{"formula": "SnSSe", "case": "nanosheet", "xc": "DFT-PBEsol", "formation energy [eV/atom]": -0.37}
{"formula": "ZnBi", "sg": "Pbca", "case": "-0.8% (001) biaxial strain", "xc": "DFT (LDA)", "mean density of states in a window of roughly ±0.4 eV centred on EF [states/eV per atom]": 0.133}
{"formula": "Hf2ZrMoN4", "sg": "P-6m2", "case": "P-6m2 order with 0% unlike pairs", "xc": "DFT-PBE", "remark": "doubtful: it includes the strain energy of another functional's geometry", "formation energy [eV/atom]": -1.19}
{"formula": "rutile SnO2", "sg": "P42/mnm", "case": "+2% biaxial strain in the (110) plane, other dimensions held", "xc": "DFT (LDA)", "remark": "without LO-TO splitting", "top zone-centre optical mode [1/cm]": 710, "measured": "unstrained SnO2 (rutile, P42/mnm): highest zone-centre phonon = 782 cm⁻¹ (single crystal, B2g)"}